Computed values

With DFT (r2SCAN), we obtain for Cd3 Cl2 O2 (P2_1/c, monoclinic) an electron mass 5° off the a-axis of 0.24 m0, an electron effective mass along [010] of 0.25 m0 and a me* at 5° from the ab-plane normal of 0.26 m0.